{"compound": "gaseous CoI(CO)4", "method": "PBE0-D3(BJ)", "Co-I bond length (central atom to ligand) [Å]": 2.583, "r_min(Co–C), centre to ligand [Å]": 1.750, "r_max(Co–C), central atom to ligand [Å]": 1.805, "partial charge on the central Co from IAO population analysis [e]": 0.64, "central-atom Co charge from Bader charge analysis [e]": 0.62}
{"compound": "amorphous Al₂O₃ network", "system": "reaction Al-O + HCl → Al-Cl + H-O of one molecule with one Al-O bond, for one representative 1.77 Å Al–O bond, attacked Al coordinated by 5 O, leaving O by 3 Al, at 130° and 134° to the breaking bond", "method": "r²SCAN+rVV10", "remark": "a learned potential made the glass; the molecule falls apart with no barrier; the attacked bond doesn't fully break", "theoretical supercell band gap at Γ in the product state [eV]": 3.85}
{"compound": "B19 MoIr", "system": "r2SCAN-relaxed structure, b < a < c", "method": "HSE06 + Boltzmann transport with a constant mean free path", "remark": "the same calculation in r2SCAN missed its lab check", "weak-field ordinary Hall coefficient at 295 K with the magnetic field along the a axis [×10⁻¹⁰ m³/C]": 1.92, "ordinary R_H at 295 K (H ∥ b, low-field limit, negative if electron-like) [×10⁻¹⁰ m³/C]": 1.54, "ordinary Hall resistivity per unit field ρ_H/B at 295 K for weak B along c (negative for electron-like conduction) [×10⁻¹⁰ m³/C]": 0.715, "ordinary R_H at 295 K (low-field limit, directional average, negative if electron-like) [×10⁻¹⁰ m³/C]": 1.39}
{"compound": "a-InZnO (In:Zn = 1:2)", "system": "O atom (bonded to 1 In and 3 Zn at 1.89 to 2.20 Å), defect-free, melt-quenched sample 2", "method": "r²SCAN with semicore states", "remark": "such values missed their lab check; a learned potential made the glass", "NQCC C_Q for ¹⁷O [MHz]": -2.22}